{"compound": "hcp copper", "system": "uniaxial strain ∥ [11-20]: +3%", "method": "LDA", "density of electronic states g(E) within roughly 0.2 eV on either side of the Fermi level [states/eV per atom]": 0.315, "average Fermi velocity [10⁵ m/s]": 9.815, "strain energy [meV atom⁻¹]": 4.445, "uniaxial stress σ (positive in tension) [GPa]": 4.068}
{"compound": "rhombohedral Fe2PI", "space_group": "#166", "method": "PBE", "density of electronic states g(E) within roughly 0.2 eV on either side of the Fermi level [states/eV per atom]": 0.926, "average Fermi velocity [10⁵ m/s]": 2.012, "electron spin polarization in an energy window around EF [%]": -47.83, "maximum local spin moment [μ_B]": 0.992}
{"compound": "trigonal Cu2Ga2SSe3", "space_group": "#156", "method": "optB88-vdW", "remark": "doubtful", "density of electronic states g(E) within roughly 0.2 eV on either side of the Fermi level [states/eV per atom]": 0.301}
{"compound": "tetragonal WCrN", "space_group": "#129", "method": "rSCAN", "density of electronic states g(E) within roughly 0.2 eV on either side of the Fermi level [states/eV per atom]": 0.450}
{"compound": "trigonal TaNbCN", "space_group": "#156", "system": "(0001) in-plane biaxial strain of -1.2%", "method": "PBE", "density of electronic states g(E) within roughly 0.2 eV on either side of the Fermi level [states/eV per atom]": 0.365, "average Fermi velocity [10⁵ m/s]": 4.701}
{"compound": "orthorhombic HfTi3N4", "space_group": "#65", "method": "vdW-DF-C09", "density of electronic states g(E) within roughly 0.2 eV on either side of the Fermi level [states/eV per atom]": 0.407}
{"compound": "rhombohedral GeBiSbTe4", "space_group": "#160", "method": "rVV10", "remark": "doubtful", "density of electronic states g(E) within roughly 0.2 eV on either side of the Fermi level [states/eV per atom]": 0.144}
{"compound": "tetragonal SrFeCO2", "space_group": "#123", "system": "under biaxial strain of +2.4% in the (100) plane, other dimensions fixed", "method": "PBEsol", "density of electronic states g(E) within roughly 0.2 eV on either side of the Fermi level [states/eV per atom]": 0.388, "electron spin polarization in an energy window around EF [%]": -8.08, "maximum local spin moment [μ_B]": 2.177, "avg. in-plane stress (+ = tension) [GPa]": 7.805}
{"compound": "trigonal TiNi3Al2", "space_group": "#164", "method": "PBEsol", "density of electronic states g(E) within roughly 0.2 eV on either side of the Fermi level [states/eV per atom]": 0.389}
{"compound": "costibite cobalt antimony sulfide", "system": "at a pressure of 2.5 GPa", "method": "r2SCAN+rVV10", "density of electronic states g(E) within roughly 0.2 eV on either side of the Fermi level [states/eV per atom]": 0.085}
{"compound": "monoclinic Fe6ZnSi", "space_group": "#10", "system": "+1.6% strain along [100], no Poisson relaxation", "method": "PBE", "density of electronic states g(E) within roughly 0.2 eV on either side of the Fermi level [states/eV per atom]": 0.631, "electron spin polarization in an energy window around EF [%]": -7.26, "maximum local spin moment [μ_B]": 2.509, "strain energy [meV atom⁻¹]": 2.620, "uniaxial stress σ (positive in tension) [GPa]": 4.580}
{"compound": "Fe", "space_group": "Fm-3m", "system": "-0.8% biaxial strain in the (001) plane", "method": "r²SCAN", "remark": "doubtful", "density of electronic states g(E) within roughly 0.2 eV on either side of the Fermi level [states/eV per atom]": 1.518, "average Fermi velocity [10⁵ m/s]": 3.910}
{"compound": "fcc titanium", "system": "(110) in-plane biaxial strain of -1.5%", "method": "LAK", "density of electronic states g(E) within roughly 0.2 eV on either side of the Fermi level [states/eV per atom]": 1.404, "average Fermi velocity [10⁵ m/s]": 3.607}
{"compound": "TaNb2B2", "space_group": "P4/mbm", "system": "+1.5% biaxial strain in the (001) plane", "method": "revTPSS", "density of electronic states g(E) within roughly 0.2 eV on either side of the Fermi level [states/eV per atom]": 0.289}
{"compound": "Sr2TiNbO6", "space_group": "P4/mmm", "system": "+2.4% biaxial strain in the (100) plane", "method": "LAK", "density of electronic states g(E) within roughly 0.2 eV on either side of the Fermi level [states/eV per atom]": 0.235}
{"compound": "trigonal ZrTaNb2N4", "space_group": "#156", "system": "(0001) in-plane biaxial strain of +1.2%", "method": "r²SCAN", "density of electronic states g(E) within roughly 0.2 eV on either side of the Fermi level [states/eV per atom]": 0.236, "strain energy [meV atom⁻¹]": 6.819, "avg. in-plane stress (+ = tension) [GPa]": 8.255}